Computed values

Au8Cu2Mn, (110)-oriented film, ~8 Å thick, indexed on the ordered crystal's axes by r²SCAN → work function Φ 4.8 eV
RuSn2 in I4/mcm, (100) surface, 9.5 Å film by HSE → work function Φ 4.3 eV
Ni6SnTeSe in I4mm, (100) surface, 5.6 Å film by HSEsol (remark: doubtful: the cells may differ in a second way, such as a distortion that only some of them made, so their differences needn't come from the stated change) → work function Φ 4.8 eV
RuTlOCl4, Se substituting for Cl in a sheet, 1 in 16 by HISS (remark: doubtful) → work function Φ 7.3 eV
CrRh (100) in Cmmm, thickness t = 5.7 Å by mBEEF → work function Φ 4.7 eV
CoIr5 (10-10) in P-62m, thickness t = 8.1 Å by GGA-PBEsol (remark: not the ground state) → work function Φ 5.1 eV
In3Mg2Pd4 (11-20) in P-3m1, thickness t = 4.5 Å by GGA-PBEsol → work function Φ 4.2 eV
Hf2IrSi2 in Immm, (100) surface, 7.5 Å film by HSE12+SOC → work function Φ 4.4 eV
Ba3Ge4Pd2 (110) in C2/m, thickness t = 15.9 Å by HSE → work function Φ 3.0 eV
La3Cu2Sn2 in Immm, (100) surface, 4.4 Å film by r²SCAN → work function Φ 2.9 eV
S2SeY4 (10-11) in R-3m, thickness t = 6.6 Å by BEEF-vdW → work function Φ 3.7 eV
Ti4AuIn3 in P4/mmm, (110) surface, 8.3 Å film by r²SCAN → work function Φ 4.2 eV